We ran r2SCAN+rVV10 on the band of the O-H stretch of hydrogen-bonded OH bonded to Si (one mode per cell) at the reacting site after the step O-H* + HfCl4 → O-HfCl3* + HCl on Si(111) with a full monolayer of OH groups in on-top sites (1.2 nm² cell) (remark: not checked against measurements; an idealized termination; the product may have lower forms) and found that its IR intensity per cell from the dynamic dipole normal to the surface is 100 km/mol.
We ran optB88-vdW//rev-vdW-DF2 on a SiFN(CH3)2 surface species on C54-TiSi2(131) with Si and Ti in the outermost layer (axis lengths a < b < c) (remark: the same calculation in rev-vdW-DF2 missed its lab check) and found that its formation energy with respect to gaseous CH4, NH3, SiH4, HF and H2 is -1.66 eV.
We ran PBEsol on rescaled r2SCAN geometries on OsAl (Pm-3m) (remark: not checked against measurements) and found that its area-normalized bulk ballistic conductance G_bal/A along [001] at 300 K is 1.27 ×10¹⁵ S/m².
When He at a vacancy trap on the Pd sublattice of Pd2Si (P-62m, No. 189) (the lowest of the inequivalent Pd sites, He next to 5 Si and 12 Pd, including the vacancy's formation, He taken from He gas, removed Pd referred to the pure element) is calculated with PBEsol on rescaled r2SCAN geometries (remark: not checked against measurements), the energy of solution ΔE_sol (ZPE not included) is 2.56 eV and the ZPE-corrected solution energy (ZPE from r2SCAN) is 2.64 eV.
We ran HSE06 on r2SCAN+rVV10 geometries on an isolated slab with 6 metal-atom layers built from bulk P42/nmc Hf0.5Zr0.5O2 in the (001) orientation (indexed on a 3.6 × 3.6 × 5.2 Å cell, Hf and Zr in alternate planes, with 1 × (O replaced by 2 Cl) on each face per 26 Å² cell) (remark: not checked against measurements; the bare film is only metastable; it may have no barrier to the lower form; only metastable) and found that its oxygen-to-chlorine substitution energy of the bare film per O replaced by 2 Cl (reactant HCl, byproduct H2O, negative if favorable) is -0.113 eV and its ΔIP vs. bare film (bulk VBM reference, mean of both surfaces) is 1.08 eV.
When Sc on Al's site next to Y on Al's site in wurtzite AlN (P63mc) (in its lowest form at each charge) is calculated with DD-r2SCAN (remark: its two charges lie on unlike sites or axes; not checked against measurements), the trap level Et − Ev (0/−1) is 5.89 eV, the linear pressure coefficient of ε(0/-1) − E_VBM is 18 meV/GPa and the pressure coefficient of the depth of the (0/-1) charge transition level below the conduction band edge is 26 meV/GPa.
We ran PBE0-D3(BJ)/SMD//B3LYP-D4 on the aqueous cleavage of the Ge-Si bond of Ge(OH)2-Si on an edge of a ten-atom cage cut from silicon and capped with H, as on a (100) face, with Si elsewhere (a cluster model of SiGe) by water (3 further explicit waters, in pure water, direct path with no adduct) (remark: this method missed its lab check; no saddle was found, so a constrained structure stands in for it) and found that its ΔG_TS1 vs. isolated reactants (Ge-O forms, Ge-Si breaks, H transfer, 25 °C) is 127.8 kJ/mol.
When a zinc-on-gallium substitution next to interstitial fluorine in wurtzite GaN (P6_3mc, No. 186) (charge -1, spin 1/2, about Cs symmetry, nucleus: Ga with 4 N at 1.95 to 1.96 Å, 2.68 Å from the atom with the most spin) is calculated with HSE06 hybrid DFT, the ⁶⁹Ga quadrupolar coupling constant CQ is 5.28 MHz, the EFG asymmetry parameter η is 0.69, the local spin population from Voronoi analysis is -0.001 electrons, the local s-channel spin population (PAW-sphere projection) is -0.002 electrons, the site-projected net spin of p character (PAW sphere) is -0.004 electrons and the d contribution to the site's PAW-sphere spin magnetisation is 0.002 electrons.
We ran ωB97X-D3(BJ) on gaseous Ti(GeH3)(NMe2)3⁺ (doublet, cation of: tris(dimethylamido)(germyl)titanium) and found that its Ti Hirshfeld charge is 0.51 e, its Hirshfeld charge on the germyl ligand is 0.18 e, its sum of Hirshfeld atomic charges within each NMe2 ligand is 0.11 e, its net Hirshfeld spin population at the Ti site is 0.33, its Hirshfeld spin population on the germyl ligand is 0.25 and its integrated Hirshfeld spin density on each dimethylamido ligand is 0.14.
When wet-chemical scission of the organosilicate low-k model compound Si(CH3)2(OH)–OSi(OH)3 at its Si–O bond by HF combined with H3PO4 in aqueous medium (3 further explicit waters, etchant at 1 mol/L, its parts already together, associative path) is calculated with ωB97M-V/SMD//B3LYP-D4 (remark: this method missed its lab check), the G_rel of the reactant complex (RC) at 25 °C, with the infinitely separated reactants set to zero is 15.3 kJ/mol, the ΔG_TS1 vs. isolated reactants (Si–F bond making plus 3 H transfers, T = 25 °C) is 82.6 kJ/mol, the free-energy difference at 25 °C (first intermediate, an adduct, minus separated reactants) is 51.6 kJ/mol, the relative Gibbs energy of the adduct INT2 (25 °C, separated reactants as zero) is 71.6 kJ/mol and the G(product complex) − G(separated reactants) at 25 °C is -0.9 kJ/mol.
We ran r2SCAN meta-GGA on an extra Au atom in fluorosilicate glass (SiOF) with 7% F (charge -1, mean over cells' lowest sites) (remark: the glass is a bond-switching model) and found that its Bader charge of Au is -0.60 e and its total magnetization is 0.0 Bohr magnetons.
When the bimolecular gas-phase exchange PtCl2(CO)2 + Al(C2H5)3 → Pt(C2H5)Cl(CO)2 + Al(C2H5)2Cl is calculated with transition-state theory with Eckart tunneling on r2SCAN-D4//ωB97X-D3(BJ) (remark: not checked against measurements; overstated, as the saddle lies below the reactants), the log10 of the high-pressure-limit rate constant (cm³ molecule⁻¹ s⁻¹) at 100 °C is -15.1, the log10 of the high-pressure-limit rate constant (cm³ molecule⁻¹ s⁻¹) at 200 °C is -15.4, the log10 of the high-pressure-limit rate constant (cm³ molecule⁻¹ s⁻¹) at 300 °C is -15.5 and the log10 of the high-pressure-limit rate constant (cm³ molecule⁻¹ s⁻¹) at 400 °C is -15.6.